Relaxed structures from a DFT study of the reaction O-Ge(OEt)3* + Sb(SiMe3)3 → O-Ge(OEt)2(Sb(SiMe3)2)* + SiMe3(OEt) (ligand swap with a co-reactant; following O-H* + Ge(OEt)4 → O-Ge(OEt)3* + EtOH; the grafted Ge is bonded to one O of the surface) on α-cristobalite SiO2(101) with 4.9 single silanols per nm²

They can include metastable forms and reference structures, such as a clean host or a free molecule. Learned potentials proposed many of the starting structures, and made any amorphous part.

A slab (C10GeH43O66SbSi34), relaxed in r2SCAN+rVV10 with the first 40 atoms held:
155
Lattice="12.8567 0 0 -2.0524 12.6918 0 0 0 30" pbc="T T F"
H 7.08 2.814 6
H 3.353 5.987 6
H -0.375 9.16 6
H 8.755 12.333 6
H 1.73 0.184 6.474
H 10.859 3.357 6.474
H 7.132 6.53 6.474
H 3.405 9.703 6.474
O 5.86 1.102 7.332
O 2.133 4.275 7.332
O 11.262 7.448 7.332
O 7.535 10.621 7.332
Si 6.589 2.542 7.355
Si 2.862 5.715 7.355
Si -0.866 8.888 7.355
Si 8.264 12.061 7.355
Si 2.254 0.294 7.843
O 9.266 0.518 7.774
Si 11.383 3.467 7.843
O 5.539 3.691 7.774
Si 7.656 6.64 7.843
O 1.812 6.864 7.774
Si 3.929 9.813 7.843
O 10.942 10.037 7.774
O 0 2.816 7.898
O 9.129 5.989 7.898
O 5.402 9.162 7.898
O 1.675 12.335 7.898
Si 5.232 0.017 8.345
O 2.383 1.84 8.29
Si 1.505 3.19 8.345
O 11.512 5.013 8.29
Si 10.634 6.363 8.345
O 7.785 8.186 8.29
Si 6.907 9.536 8.345
O 4.058 11.358 8.29
O 7.806 2.577 8.414
O 4.078 5.75 8.414
O 0.351 8.923 8.414
O 9.48 12.096 8.414
Si 5.377 4.889 8.846
Si 10.774 11.236 8.847
Si 9.11 1.721 8.85
O 10.407 2.681 8.862
O 6.677 5.848 8.864
Si 1.653 8.067 8.859
O 2.954 9.022 8.862
O -0.776 12.187 8.867
O 5.25 0.647 9.828
O 1.53 3.836 9.822
O 10.681 7.012 9.819
O 6.883 10.177 9.832
O 5.19 4.262 10.322
O 10.509 10.648 10.325
O 8.967 1.153 10.357
O 1.492 7.517 10.374
O 0.111 2.154 11.25
O 9.177 5.372 11.203
Si 9.992 6.769 11.249
Si 4.602 0.423 11.288
Si 0.874 3.582 11.268
O 5.45 8.582 11.341
Si 6.265 9.982 11.311
O 1.788 11.689 11.301
O 3.58 1.637 11.6
O -0.157 4.781 11.603
O 8.978 7.978 11.574
O 5.299 11.213 11.706
Si 5.675 4.51 11.843
Si 11.07 10.826 11.831
Si 9.451 1.41 11.881
Si 1.943 7.72 11.92
O -0.314 10.192 11.922
O 7.151 3.906 12.109
O 5.796 6.089 12.13
O 10.905 0.785 12.19
O 9.577 2.985 12.222
O 3.411 7.108 12.203
O -1.654 12.388 12.217
Si 8.688 4.324 12.341
O 2.039 9.275 12.348
O 5.778 0.498 12.394
Si 12.475 1.095 12.382
O 2.033 3.617 12.394
O 11.135 6.757 12.394
Si 4.974 7.451 12.403
O 7.475 9.979 12.386
Si 1.17 10.644 12.385
Si -0.388 5.908 12.743
Si 8.769 9.085 12.737
O 8.373 0.703 12.849
Si 3.356 2.754 12.755
O 4.632 3.757 12.824
O 0.876 6.909 12.836
O 10.069 10.042 12.837
Si 5.06 12.376 12.813
O 8.897 5.009 13.812
O 1.109 11.35 13.824
O -0.07 1.726 13.855
O 5.265 7.94 13.923
H 0.861 1.688 14.127
O 8.418 8.326 14.14
O 3.007 2.066 14.178
H 9.796 4.945 14.163
O -0.73 5.19 14.169
H 8.734 7.419 14.23
H 6.195 8.072 14.152
H -0.305 4.344 14.344
O 4.885 11.742 14.279
H 6.418 2.873 14.391
H 7.64 11.751 14.422
H 3.46 9.508 14.499
H 3.647 1.433 14.565
H 1.701 11.194 14.591
H 9.341 11.856 14.882
H 9.554 2.032 15.08
H 1.115 8.945 15.231
C 8.334 11.638 15.254
O 5.072 0.883 15.55
C 6.611 2.773 15.459
H 2.243 7.618 15.523
C 3.161 9.547 15.546
H 7.507 2.163 15.589
H 8.316 10.597 15.578
H 11.182 2.082 15.739
C 1.986 8.639 15.813
Ge 4.078 12.153 15.815
H 6.823 3.765 15.865
O 2.793 10.905 15.886
C 10.135 1.895 15.993
H 4.542 2.773 16.065
H 4.028 9.238 16.137
C 5.429 2.142 16.152
H 6.212 9.111 16.222
Si 10.012 0.139 16.629
H 9.81 2.637 16.725
H 1.713 8.646 16.869
H 5.629 1.995 17.22
C 6.61 8.914 17.217
H 7.692 9.049 17.169
H 6.415 7.864 17.456
H 12.241 0.176 17.661
Sb 5.667 12.515 17.851
C 9.192 12.595 18.023
H 3.388 9.692 18.258
H 9.236 11.554 18.348
Si 5.861 10.02 18.53
H 11.023 0.524 18.894
C 4.136 9.481 19.023
H 4.119 8.407 19.23
H 3.831 10.003 19.933
H 7.962 10.332 19.853
C 6.947 9.988 20.057
H 7.014 8.962 20.431
H 6.534 10.608 20.855

A slab (C10GeH43O66SbSi34), relaxed in r2SCAN+rVV10 with the first 40 atoms held:
155
Lattice="12.8567 0 0 -2.0524 12.6918 0 0 0 30" pbc="T T F"
H 7.08 2.814 6
H 3.353 5.987 6
H -0.375 9.16 6
H 8.755 12.333 6
H 1.73 0.184 6.474
H 10.859 3.357 6.474
H 7.132 6.53 6.474
H 3.405 9.703 6.474
O 5.86 1.102 7.332
O 2.133 4.275 7.332
O 11.262 7.448 7.332
O 7.535 10.621 7.332
Si 6.589 2.542 7.355
Si 2.862 5.715 7.355
Si -0.866 8.888 7.355
Si 8.264 12.061 7.355
Si 2.254 0.295 7.843
O 9.267 0.518 7.774
Si 11.383 3.467 7.843
O 5.539 3.691 7.774
Si 7.656 6.64 7.843
O 1.812 6.864 7.774
Si 3.929 9.813 7.843
O 10.941 10.037 7.774
O 0 2.816 7.898
O 9.129 5.989 7.898
O 5.402 9.162 7.898
O 1.675 12.335 7.898
Si 5.232 0.017 8.345
O 2.383 1.84 8.29
Si 1.505 3.19 8.345
O 11.512 5.013 8.29
Si 10.634 6.363 8.345
O 7.785 8.186 8.29
Si 6.907 9.536 8.345
O 4.058 11.358 8.29
O 7.806 2.577 8.414
O 4.078 5.75 8.414
O 0.351 8.923 8.414
O 9.481 12.096 8.414
Si 9.108 1.721 8.849
Si 5.379 4.892 8.846
Si 10.773 11.236 8.846
O 10.407 2.679 8.863
O 6.679 5.85 8.864
Si 1.649 8.067 8.858
O 2.955 9.017 8.863
O -0.775 12.185 8.867
O 5.252 0.637 9.837
O 1.542 3.822 9.828
O 10.694 7.002 9.82
O 6.906 10.161 9.839
O 5.203 4.287 10.331
O 10.492 10.654 10.323
O 8.942 1.15 10.351
O 1.458 7.519 10.369
O 0.131 2.109 11.228
O 9.214 5.325 11.194
Si 10.013 6.733 11.246
Si 4.622 0.371 11.301
Si 0.892 3.537 11.272
O 5.485 8.522 11.308
Si 6.295 9.924 11.314
O 1.819 11.63 11.274
O -0.145 4.728 11.618
O 8.991 7.933 11.571
O 3.602 1.572 11.663
O 5.314 11.136 11.723
Si 11.073 10.808 11.823
Si 9.451 1.371 11.872
Si 5.689 4.509 11.856
Si 1.932 7.688 11.911
O -0.314 10.157 11.862
O 10.91 0.737 12.119
O 7.164 3.898 12.117
O 3.405 7.062 12.119
O 9.577 2.939 12.244
O 5.804 6.076 12.21
O -1.638 12.362 12.236
Si 8.71 4.293 12.34
O 5.8 0.407 12.41
Si 12.47 1.063 12.361
O 2.043 3.552 12.405
O 11.157 6.721 12.39
Si 4.949 7.435 12.386
O 2.03 9.233 12.377
O 7.486 9.909 12.412
Si 1.161 10.606 12.355
Si -0.376 5.862 12.75
Si 8.801 9.033 12.744
O 8.392 0.64 12.841
Si 3.38 2.721 12.787
O 4.647 3.735 12.814
O 0.891 6.86 12.841
O 10.079 10.019 12.83
Si 5.094 12.299 12.826
O -0.146 1.73 13.831
O 8.922 4.996 13.804
O 1.033 11.326 13.78
O 5.119 8.002 13.899
H 6.32 2.322 14.081
H 9.831 4.961 14.137
H 0.748 1.634 14.188
O -0.731 5.147 14.174
H 8.739 7.329 14.182
H 6.018 8.213 14.181
O 8.519 8.268 14.153
O 3.089 2.105 14.252
H -0.355 4.272 14.321
O 4.938 11.677 14.307
H 1.675 11.272 14.521
H 3.804 1.603 14.694
C 6.316 2.171 15.161
H 3.486 9.363 15.183
H 0.986 9.14 15.28
O 5.39 1.094 15.459
H 7.334 1.882 15.454
H 4.876 3.693 15.643
H 6.552 4.253 15.565
Ge 4.11 12.208 15.79
C 5.907 3.431 15.883
H 7.262 9.863 15.92
O 2.664 11.154 15.862
C 2.915 9.74 16.037
H 5.702 9.063 16.133
C 1.601 9.009 16.171
H 1.791 7.941 16.295
C 6.668 9.254 16.602
H 7.184 8.296 16.72
H 3.52 9.603 16.942
H 5.999 3.31 16.963
H 1.039 9.367 17.035
Sb 5.637 12.512 17.861
H 4.433 1.664 18.135
Si 6.446 10.075 18.258
H 1.908 11.302 18.28
H 8.791 10.868 18.486
H 4.403 8.767 18.871
C 8.096 10.305 19.113
C 4.82 1.606 19.155
H 5.506 2.443 19.302
H 8.545 9.329 19.321
C 2.337 11.292 19.283
C 5.345 9.028 19.355
H 2.752 10.302 19.471
Si 3.601 12.655 19.471
H 5.87 8.093 19.577
H 3.979 1.733 19.844
H 1.526 11.458 20.001
H 7.994 10.836 20.062
H 5.116 9.512 20.306
C 4.337 12.635 21.197
H 7.099 0.761 21.337
H 4.856 11.699 21.413
H 5.594 0.061 21.94

A molecule (C5H14OSi), relaxed in r2SCAN+rVV10:
21
C5H14OSi
C -0.773 -1.962 -2.303
C -0.726 -1.412 -0.896
O 0.156 -0.301 -0.859
H -1.439 -2.825 -2.355
H 0.223 -2.271 -2.622
H -1.133 -1.201 -2.996
H -1.732 -1.109 -0.576
H -0.379 -2.187 -0.199
C 0.902 -0.399 1.931
Si 0.357 0.646 0.482
C -1.246 1.505 0.91
C 1.665 1.879 0.012
H 1.1 0.223 2.807
H 1.818 -0.949 1.701
H 0.139 -1.127 2.217
H -1.61 2.1 0.07
H -1.112 2.178 1.761
H -2.03 0.795 1.181
H 1.359 2.453 -0.865
H 2.605 1.38 -0.228
H 1.856 2.583 0.825
